| compound | space group | theory | result |
|---|---|---|---|
| Zn$_2$O$_2$H$_2$ | Pmn2$_1$ | r²SCAN | ρ$_{calc}$ 4.29 g/cm^3; energy relative to the most stable decomposition products 52 meV/atom; cohesive energy per atom 3.25 eV per atom |
| V$_3$CuO$_9$ | P-6c2 | r²SCAN | ρ$_{calc}$ 2.75 g/cm^3; energy relative to the most stable decomposition products 93 meV/atom; cohesive energy per atom 5.39 eV per atom |
| Al$_2$RuMn | Fm-3m | r²SCAN | ρ$_{calc}$ 6.42 g/cm^3; energy relative to the most stable decomposition products 38 meV/atom; cohesive energy per atom 4.72 eV per atom; DOS at the Fermi level 0.42 per eV per atom |
| Tc$_2$TaTi | Fm-3m | r²SCAN | ρ$_{calc}$ 11.47 g/cm^3; energy relative to the most stable decomposition products -15 meV/atom; cohesive energy per atom 6.88 eV per atom; DOS at the Fermi level 0.74 per eV per atom |
| ScZnCuO$_3$ | R3m | r²SCAN | ρ$_{calc}$ 4.95 g/cm^3; energy relative to the most stable decomposition products 11 meV/atom; cohesive energy per atom 5.26 eV per atom |
| thorium ditelluride | Pnma | r²SCAN | ρ$_{calc}$ 7.34 g/cm^3; energy relative to the most stable decomposition products -70 meV/atom; cohesive energy per atom 4.94 eV per atom |
| FeSb$_2$Se$_4$ | C2/m | r²SCAN+rVV10 | ρ$_{calc}$ 5.76 g/cm^3; energy relative to the most stable decomposition products 39 meV/atom; cohesive energy per atom 3.32 eV per atom |
| LaAlN | P4/nmm | r²SCAN+rVV10 | ρ$_{calc}$ 5.51 g/cm^3; energy relative to the most stable decomposition products 167 meV/atom; cohesive energy per atom 5.37 eV per atom; DOS at the Fermi level 0.33 per eV per atom |
| Ti3CdB5 | P-3m1 | r²SCAN | ρ$_{calc}$ 5.53 g/cm^3; energy relative to the most stable decomposition products 9 meV/atom; cohesive energy per atom 6.05 eV per atom; DOS at the Fermi level 0.17 per eV per atom |
| SbAsSeS$_2$ | P2$_1$ | r²SCAN+D4 | ρ$_{calc}$ 4.34 g/cm^3; energy relative to the most stable decomposition products 8 meV/atom |
| Fe4Pt5 | I4/mmm | r²SCAN | ρ$_{calc}$ 15.58 g/cm^3; energy relative to the most stable decomposition products 53 meV/atom; cohesive energy per atom 5.51 eV per atom; DOS at the Fermi level 0.66 per eV per atom |
| PmCsO$_2$ | P6$_3$/mmc | r²SCAN | ρ$_{calc}$ 6.49 g/cm^3; energy relative to the most stable decomposition products -63 meV/atom |